We ran r²SCAN on an O atom (neighbours Zn at 1.92 Å (which has 4 O), Ga at 1.92 Å (4 O), Ga at 1.94 Å (4 O), Zn at 2.40 Å (4 O); 2.75 Å from the defect) at an O vacancy holding one H (charge +1; as H on metal; the missing O was bonded to 2 In and 2 Zn; nearest metals In at 2.0 Å, Zn at 2.2 Å, In at 2.2 Å, Zn at 2.3 Å and Ga at 3.4 Å) in a-InGaZnO4 at a low density of 5.24 g/cm³ (remark: such values missed their lab check; a learned potential made the glass) and found that its quadrupole coupling C_Q of ¹⁷O is 3.71 MHz and its field-gradient asymmetry η is 0.12.